{"formula": "BaMnS3 (barium manganese sulfide)", "sg": "P63/mmc", "xc": "time-dependent r²SCAN", "main peak of electron energy loss by TDDFT [eV]": 23.8}
{"formula": "CsPdSe2 (cesium palladium selenide)", "sg": "C2/m", "xc": "r²SCAN+rVV10", "formation energy [eV/atom]": -0.84}